PET-MAD-S 1.6 (machine-learned potential) predicts that PtPbF6 (R-3) has a modulus of rigidity (Hill average) of 7.41 GPa, a VRH-averaged elastic modulus E of 20.00 GPa, an elastic stiffness constant C11 of 31.37 GPa, an elastic stiffness constant C12 of 16.30 GPa, an elastic stiffness constant C13 of 17.40 GPa and an elastic stiffness constant C33 of 34.64 GPa.
MACE-MPA-0 (machine-learned potential) gives CsRbK2MgAs2 (R3m, rhombohedral) a modulus of rigidity (Hill average) of 5.25 GPa, a VRH-averaged elastic modulus E of 13.81 GPa, an elastic stiffness constant C11 of 20.34 GPa, an elastic stiffness constant C12 of 8.24 GPa, an elastic stiffness constant C13 of 9.11 GPa and an elastic stiffness constant C33 of 19.37 GPa.
MACE-MPA-0 (machine-learned potential) gives Co2CuAl (Fm-3m, cubic) a modulus of rigidity (Hill average) of 64.92 GPa, a VRH-averaged elastic modulus E of 172.9 GPa, an elastic stiffness constant C11 of 203.8 GPa, an elastic stiffness constant C12 of 154.8 GPa, an elastic stiffness constant C44 of 121.6 GPa and an isotropic Poisson ratio (VRH) of 0.332.
PET-OMAD-S (machine-learned potential) predicts that NaScAg2Cl6 (R3, rhombohedral) has a modulus of rigidity (Hill average) of 8.67 GPa, a VRH-averaged elastic modulus E of 23.93 GPa, an elastic stiffness constant C11 of 47.36 GPa, an elastic stiffness constant C12 of 29.43 GPa, an elastic stiffness constant C13 of 26.60 GPa and an elastic stiffness constant C33 of 42.15 GPa.
MACE-MPA-0 (machine-learned potential) predicts that AgCuHgSnS4 (I-4, tetragonal) has a modulus of rigidity (Hill average) of 16.54 GPa, a VRH-averaged elastic modulus E of 44.98 GPa, an elastic stiffness constant C11 of 65.66 GPa, an elastic stiffness constant C12 of 50.90 GPa, an elastic stiffness constant C13 of 45.96 GPa and an elastic stiffness constant C33 of 63.64 GPa.
SevenNet-0 (machine-learned potential) gives Mg2WO5 (Cmcm, orthorhombic) a modulus of rigidity (Hill average) of 52.50 GPa, a VRH-averaged elastic modulus E of 137.0 GPa, an isotropic Poisson ratio (VRH) of 0.305, a longitudinal wave velocity of the polycrystalline aggregate of 6.020 km/s, an isotropic aggregate VS of 3.191 km/s and an elastic Debye temperature θD of 456.6 K.
PET-MAD-S 1.6 (machine-learned potential) gives Ta2W3Ti2 (R-3m, rhombohedral) a modulus of rigidity (Hill average) of 42.21 GPa, a VRH-averaged elastic modulus E of 117.2 GPa, an elastic stiffness constant C11 of 244.1 GPa, an elastic stiffness constant C12 of 144.2 GPa, an elastic stiffness constant C13 of 134.7 GPa and an elastic stiffness constant C33 of 258.7 GPa.
PET-MAD-S 1.6 (machine-learned potential) gives SrAu2GaSn (Imm2, orthorhombic) a modulus of rigidity (Hill average) of 23.15 GPa, a VRH-averaged elastic modulus E of 62.09 GPa, an isotropic Poisson ratio (VRH) of 0.341, a longitudinal wave velocity of the polycrystalline aggregate of 3.155 km/s, an isotropic aggregate VS of 1.550 km/s and an elastic Debye temperature θD of 182.0 K.